Calculated properties

CrF6KPd in #216 (element: Pd) was studied in PBEsol+U+V, where its mean U by linear response equals 6.00 eV, its mean V to the ligands by linear response equals 1.41 eV and its d share of the valence-band top by PBEsol+U+V equals 40 %.
Within PBEsol+U+V, Fe4(OH)3Br5 in P1 (element: Fe) is found to have a mean U by linear response of 6.14 eV, a mean V to the ligands by linear response of 0.21 eV and a d share of the valence-band top by PBEsol+U+V of 6 %.